Q: What does optB88-vdW//rev-vdW-DF2 give for loss of one Br atom from adsorbed SiBr<sub>3</sub>N(CH<sub>3</sub>)<sub>2</sub> to the surface, forming SiBr<sub>2</sub>N(CH<sub>3</sub>)<sub>2</sub>* and Br*, on Si-terminated MoSi<sub>2</sub>(112) in the tetragonal phase (remark: the same calculation in rev-vdW-DF2 missed its lab check)?
A: The activation barrier relative to the adsorbed reactant is 0.62 eV and the energy of the activated complex relative to the reactant in the gas phase is -0.49 eV.

Q: What does unimolecular rate theory on r²SCAN-D4//PBE0-D3(BJ) give for gaseous MoCp(CO)2(NO) (partial pressure 10 Pa in 100 Pa of N<sub>2</sub>) (remark: the same calculation in ωB97M-V missed its lab check on main-group rates; a ground state's spin is unsure)?
A: The log k upper limit (base 10, k in s⁻¹) for total one-step unimolecular decomposition at 100 °C is -15.2, the log k upper limit (base 10, k in s⁻¹) for total one-step unimolecular decomposition at 200 °C is -8.1, the log k upper limit (base 10, k in s⁻¹) for total one-step unimolecular decomposition at 300 °C is -3.5, the log k upper limit (base 10, k in s⁻¹) for total one-step unimolecular decomposition at 400 °C is -0.3 and the temperature at which the maximum estimate of the total one-step unimolecular dissociation rate reaches 0.01 s⁻¹ is 345 °C.

Task: estimate the PW6B95-D3(BJ)//ωB97X-D3(BJ) result for the gas-phase oxidative addition Ir(C2H4)Cp + H2 → IrH2(C2H4)Cp (remark: the same calculation in ωB97M-V missed its lab check on transition metals' reaction enthalpies).
Answer: enthalpy change from reactants to products at 298 K -168.6 kJ mol⁻¹

Q: What does HSE06 give for an N dangling bond (backed by two Si) with added H near the interface of SiO2 on Si3N4 (model 2) (1.2 Å into the a-Si<sub>3</sub>N<sub>4</sub> from interface 2) (remark: one site in one model)?
A: The spin-only total magnetic moment of the supercell, charge state +2 is 0.00 μB.

Q: What does HSE06 give for Pd replacing In in InP (indium monophosphide)?
A: The shortest Pd–P separation, defect charge -2 is 2.36 angstrom and the palladium displacement from the lattice site in the -2 charge state is 0.01 angstrom.

Task: estimate the r²SCAN on r²SCAN+rVV10 geometries result for a surface Ti atom (bonded to 8 Si, and to Cl and Zr of the adsorbate; level with the adsorbate-free surface's top heavy atom; one of 2 alike) beside intact adsorbed ZrCl4 on clean (001)-oriented C54 TiSi<sub>2</sub> surface (coverage 0.64 × 10¹⁴ cm⁻²) (remark: the thin slab distorts; the surface is metastable, as it has a lower form; partly dissociated, with a bond stretched by over 18%).
Answer: Bader effective charge of titanium in the ground state 1.32 e and Bader charge of Ti with the core hole (hole charge included) 0.92 e

Task: estimate the rev-vdW-DF2 result for the dissociation of WO((CH<sub>3</sub>)<sub>3</sub>CN)* into W((CH<sub>3</sub>)<sub>3</sub>CN)* and O* on the W(110) surface (remark: this method puts whole depositions too far uphill; a bond is so stretched that an adsorbate may be little more than its pieces; a ligand is bound by another atom than usual).
Answer: ΔE<sub>rxn</sub> (species adsorbed separately) -0.34 eV

Task: estimate the r²SCAN + Boltzmann transport result for Zr-terminated CuAl2-type Zr2Si(101) with a flat, clean surface (cut with its top layer 0.38 Å above the next (Si) layer, primitive surface cell) (remark: this method missed its lab check on pure metals).
Answer: 1 - p (0 for a specular surface) 0.673, direction-averaged (ρ − ρ<sub>bulk</sub>)·d per surface of a thick film 36.74 μΩ cm nm, surface-scattering contribution to the resistivity–thickness product per surface, thick-film limit, current along [010] 27.23 μΩ cm nm, surface-scattering contribution to the resistivity–thickness product per surface, thick-film limit, current along [10-1] 46.63 μΩ cm nm, fraction of drift momentum lost in electron scattering, 1 - p, before relaxation (0 if specular) 0.689 and thickness-normalized surface resistivity contribution, Δρ·t per surface, thick film, hypothetical perfectly diffuse surface 54.57 μΩ cm nm